First-principles data

[GW (G0W0@r²SCAN)] Ag4 In4 S3 Se5 (P1), -1% isotropic strain within the (001) plane: calculated band gap Eg = 0.97 eV
[HSE06] Ge1 Sn2 Te3 (Immm): calculated band gap Eg = 0.29 eV
[WC] antiperovskite Sc₃InN (Pm3̄m), 3 GPa: electronic density of states near the Fermi level (within about 0.2 eV) = 0.450 states/eV per atom
[r²SCAN] As4 Pt4 Zr3 (I4̄2m): hole conductivity effective mass (directional harmonic mean) = 0.281 m_e, modulus of rigidity (Hill average) = 43.43 GPa, modulus of elasticity (Hill average) = 116.7 GPa, single-crystal elastic constant C11 = 165.2 GPa, single-crystal elastic constant C12 = 105.5 GPa